crystal	symmetry	case	method	result
SrAu$_{2}$Ga$_{2}$Sn	P-3m1	-	r2SCAN+SOC	density of electronic states g(E) within roughly 0.2 eV on either side of the Fermi level 0.350 states/eV per atom
Nb$_{3}$V$_{2}$C$_{2}$N$_{3}$	P3m1	Mo at the Nb position (site 1 of 3), 1 in 12	PBEsol	substitution energy E$_{sub}$ 0.2 eV